First-principles data

DFT-r2SCAN predicts that Zr on the Hf sublattice at the (101) twin boundary of monoclinic HfO₂ (substitution for Hf, distance to boundary plane 1.6 Å, q = 0, one solute atom every 0.82 nm²) (remark: not checked against measurements) has a solute segregation energy, referenced to a substitutional site in bulk HfO₂ (negative values favour segregation) of -0.04 eV.